Fe14CoSi (space group Cmmm); r²SCAN; density ρ: 7.78 g cm⁻³; decomposition energy ΔE_d (compound minus competing phases): 14 meV/atom; cohesive energy E_c: 4.76 eV atom⁻¹; DOS at the Fermi level: 0.52 per eV per atom
RaBi2Mo4O16 (space group C2/c); r2SCAN+rVV10; density ρ: 6.42 g cm⁻³; decomposition energy ΔE_d (compound minus competing phases): -14 meV/atom; cohesive energy E_c: 5.49 eV atom⁻¹
Nb2Co3Ga (space group P63/mmc); r²SCAN; density ρ: 8.72 g cm⁻³; decomposition energy ΔE_d (compound minus competing phases): 55 meV/atom; cohesive energy E_c: 5.20 eV atom⁻¹; DOS at the Fermi level: 0.70 per eV per atom
CsSbO2 (space group C2/c); r²SCAN; density ρ: 4.94 g cm⁻³; decomposition energy ΔE_d (compound minus competing phases): -37 meV/atom; cohesive energy E_c: 3.84 eV atom⁻¹
HfTiC2 (space group R-3m); r²SCAN; density ρ: 9.16 g cm⁻³; decomposition energy ΔE_d (compound minus competing phases): 47 meV/atom; cohesive energy E_c: 7.57 eV atom⁻¹; DOS at the Fermi level: 0.13 per eV per atom
Hf2NbFe8Al (space group P3m1); r²SCAN; density ρ: 9.29 g cm⁻³; decomposition energy ΔE_d (compound minus competing phases): 48 meV/atom; cohesive energy E_c: 5.17 eV atom⁻¹; DOS at the Fermi level: 0.55 per eV per atom
Ba2AuBi (space group Fm-3m); r²SCAN; density ρ: 7.76 g cm⁻³; decomposition energy ΔE_d (compound minus competing phases): 25 meV/atom; cohesive energy E_c: 3.47 eV atom⁻¹
NdNiRu (space group Imma); r²SCAN; density ρ: 9.76 g cm⁻³; decomposition energy ΔE_d (compound minus competing phases): -7 meV/atom; DOS at the Fermi level: 0.75 per eV per atom
NaAl(PO4)F (space group C2/c); r²SCAN; density ρ: 3.32 g cm⁻³; decomposition energy ΔE_d (compound minus competing phases): -22 meV/atom; cohesive energy E_c: 5.48 eV atom⁻¹ [experiment: density = 3.29 g/cm³ (lacroixite, monoclinic)]
α-MgH2; r²SCAN; density ρ: 1.45 g cm⁻³; cohesive energy E_c: 2.39 eV atom⁻¹ [experiment: density = 1.44 g/cm³, cohesive energy = 658.3 kJ/mol (298 K)]
MgHgS2 (space group Pmn21); r2SCAN+rVV10; density ρ: 5.01 g cm⁻³; decomposition energy ΔE_d (compound minus competing phases): 56 meV/atom; cohesive energy E_c: 3.09 eV atom⁻¹
ZrSi2O6 (space group C2/c); r²SCAN; density ρ: 3.50 g cm⁻³; decomposition energy ΔE_d (compound minus competing phases): 58 meV/atom; cohesive energy E_c: 6.79 eV atom⁻¹
GdBiO3 (space group Pnma); r²SCAN; density ρ: 8.83 g cm⁻³; decomposition energy ΔE_d (compound minus competing phases): 66 meV/atom; cohesive energy E_c: 5.43 eV atom⁻¹
Cu4Mo5O17 (space group P-1); r2SCAN+U+rVV10; density ρ: 5.37 g cm⁻³; decomposition energy ΔE_d (compound minus competing phases): 29 meV/atom
BaCu2O2 (space group I41/amd); r²SCAN; density ρ: 5.98 g cm⁻³; decomposition energy ΔE_d (compound minus competing phases): -4 meV/atom; cohesive energy E_c: 4.60 eV atom⁻¹
ordered In0.75Ga0.25Sb (space group I-42m); r2SCAN+rVV10; density ρ: 5.67 g cm⁻³; decomposition energy ΔE_d (compound minus competing phases): 5 meV/atom; cohesive energy E_c: 2.97 eV atom⁻¹